Simulation summary

## CdZn3S2Se2 (P3m1)
PBE results
unit-cell parameter a: 4.017 Å
cell parameter along the c axis: 13.33 Å
D_calc: 4.731 g/cm³
mean nearest-neighbour (NN) spacing: 2.443 Å
shortest Cd–neighbor distance in the first coordination shell: 2.552 Å
maximum first-shell bond length around cadmium: 2.606 Å

## Al6N3PAs2 (Cm)
PBEsol results
electronic DOS in a window of about ±0.4 eV centered on the Fermi energy: 0.033 states/eV per atom